1. Lu-doped layered hexagonal AlN (16.7% of cation sites, layers held flat), zero external stress, random alloy modelled by one Al40Lu8N48 SQS: PBEsol (remark: not checked against measurements) energy relative to the wurtzite phase 162.8 meV per formula unit
2. 4H-SiC (P63mc), nearest-neighbor P(Si)–H(i) pair, quasi-cubic (k) Si site, total magnetic moment 0 μB for q = +2 and 1 μB for q = +1, metastable configuration for q = +1: DD-r2SCAN + one-dimensional multiphonon theory with HSE06 coupling (remark: one charge is never the lowest (negative U); it has rearranged away from the named sites; the pair isn't bound at some charges; one vibration describes it poorly; from an extrapolated curve; near or past the s-wave limit, so it only shows fast capture; such values missed their lab check badly, and real capture can be far faster) direct multiphonon capture cross-section at 300 K (electron capture at charge +2) 8.5e-13 cm²